Computed values

AuIn2 (space group Fm-3m) by r²SCAN -> density 9.99 g/cm³, energy above competing phases -60 meV/atom, cohesive energy 3.05 eV/atom, states at Fermi level 0.33 per eV per atom [observed: density = 10.3 g/cm³]
BaPdH2 (space group P4/mmm) by r²SCAN -> density 6.41 g/cm³, energy above competing phases 36 meV/atom, cohesive energy 3.26 eV/atom, states at Fermi level 0.41 per eV per atom
orthorhombic NaO₃TeTl (space group Iba2) by r²SCAN+rVV10 -> density 6.43 g/cm³, cohesive energy 3.74 eV/atom
hexagonal CGaMnMo (space group P6₃mc) by r²SCAN -> density 7.86 g/cm³, energy above competing phases 54 meV/atom, cohesive energy 4.97 eV/atom, states at Fermi level 0.44 per eV per atom
monoclinic Br₂H₂IRb (space group Cm) by r²SCAN+rVV10 -> density 3.41 g/cm³, energy above competing phases 23 meV/atom, cohesive energy 2.41 eV/atom
YHCl (space group R-3m) by r²SCAN+rVV10 -> density 3.78 g/cm³, energy above competing phases -60 meV/atom, cohesive energy 4.36 eV/atom, states at Fermi level 0.16 per eV per atom
YAg5 (space group P6/mmm) by r²SCAN -> density 8.58 g/cm³, states at Fermi level 0.49 per eV per atom
monoclinic Br₂Cs₃I₇Sb₂ (space group C2) by r²SCAN -> density 4.31 g/cm³, energy above competing phases 57 meV/atom, cohesive energy 2.38 eV/atom
Hg8Sb3O4F15 (space group P-1) by r²SCAN -> density 6.72 g/cm³, energy above competing phases 33 meV/atom, cohesive energy 2.88 eV/atom
SrNb3Sn5 (space group P6/mmm) by r²SCAN -> density 7.11 g/cm³, energy above competing phases 86 meV/atom, cohesive energy 4.38 eV/atom, states at Fermi level 0.55 per eV per atom
tetragonal Br₂CsH (space group P4/mmm) by PBEsol -> density 3.33 g/cm³
tetragonal CdInMg (space group P4mm) by r²SCAN -> density 6.13 g/cm³, energy above competing phases 33 meV/atom, cohesive energy 1.78 eV/atom, states at Fermi level 0.38 per eV per atom
trigonal K₂Li₂P₄Th₃ (space group P3m1) by r²SCAN -> density 4.94 g/cm³, energy above competing phases 47 meV/atom, cohesive energy 4.44 eV/atom, states at Fermi level 0.52 per eV per atom
cubic O₆Sr₂TaTc (space group Fm3̄m) by r²SCAN -> density 7.14 g/cm³, energy above competing phases 56 meV/atom, cohesive energy 6.34 eV/atom, states at Fermi level 0.14 per eV per atom
tetragonal Br₄ClInSn₂ (space group I4/mcm) by r²SCAN -> density 4.75 g/cm³, energy above competing phases 8 meV/atom, cohesive energy 2.82 eV/atom
ZnSbAs (space group Pna21) by r²SCAN -> density 5.38 g/cm³, energy above competing phases 34 meV/atom, cohesive energy 2.42 eV/atom
BaPdPtIn2 (space group I4mm) by LDA -> density 9.68 g/cm³, states at Fermi level 0.56 per eV per atom
orthorhombic NbO₄Sc (space group Pnc2) by r²SCAN -> density 4.78 g/cm³, energy above competing phases 14 meV/atom, cohesive energy 6.98 eV/atom
monoclinic Bi₂LuO₈Re (space group C2) by r²SCAN -> density 5.92 g/cm³, cohesive energy 5.18 eV/atom
TlBiF4 (space group Immm) by r²SCAN+rVV10 -> density 8.56 g/cm³, energy above competing phases 17 meV/atom, cohesive energy 3.82 eV/atom
monoclinic As₂BaO₈Zr (space group C2/m) by r²SCAN -> density 4.36 g/cm³, energy above competing phases -7 meV/atom, cohesive energy 5.41 eV/atom
Pt3BiP (space group P4mm) by PBEsol -> density 15.21 g/cm³, states at Fermi level 0.66 per eV per atom
AcTeBr (space group Pmmn) by r²SCAN+D4 -> density 5.77 g/cm³
YCuGe (space group P63/mmc) by r²SCAN -> density 6.51 g/cm³, energy above competing phases -60 meV/atom, cohesive energy 4.73 eV/atom, states at Fermi level 0.31 per eV per atom
rhombohedral F₃H₃KMg₂Na (space group R32) by r²SCAN -> density 2.34 g/cm³, energy above competing phases 32 meV/atom, cohesive energy 3.41 eV/atom
CsIn(CO3)2 (space group C2/c) by r²SCAN -> density 4.28 g/cm³, energy above competing phases 21 meV/atom, cohesive energy 5.25 eV/atom
trigonal Cl₇STl (space group P3) by r²SCAN -> density 2.52 g/cm³, energy above competing phases 38 meV/atom, cohesive energy 2.07 eV/atom
tetragonal CuGaGe₂P₄ (space group P4̄2c) by r²SCAN -> density 4.32 g/cm³, energy above competing phases -8 meV/atom, cohesive energy 3.75 eV/atom
Cs4ZrTe3Se (space group R3c) by r²SCAN+rVV10 -> density 4.37 g/cm³, energy above competing phases -13 meV/atom, cohesive energy 3.52 eV/atom
Na3SrPd (space group Cmcm) by r²SCAN+rVV10 -> density 2.62 g/cm³, energy above competing phases 29 meV/atom
monoclinic Ba₂O₆SiTi (space group Cm) by r²SCAN+rVV10 -> density 4.44 g/cm³, cohesive energy 6.42 eV/atom
monoclinic Hg₃S₄Tl₂ (space group C2/c) by r²SCAN+rVV10 -> density 8.26 g/cm³, energy above competing phases -10 meV/atom, cohesive energy 2.45 eV/atom